First-principles data

r2SCAN+rVV10 gives Bi$_{3}$InTa$_{4}$O$_{16}$ in P1, no. 1 an interband spacing to the next-higher band at the electron band edge of 0.61 eV, a smallest energy separation to the next band among states near the valence band maximum of 0.20 eV, a hole effective mass in the lightest direction of 1.36 mₑ, a m$_{h}$* along the heaviest direction of 11.93 mₑ, an abs(E$_{v}$↑ − E$_{v}$↓) of 0.00 eV and a splitting between the top two valence bands at the VBM of 0.43 eV.